Calculated properties

rSCAN predicts that K2Au2TiSe4 (C222) has a directionally averaged hole effective mass (harmonic mean) of 0.562 m_0 and a median optical transition energy of 4.209 eV.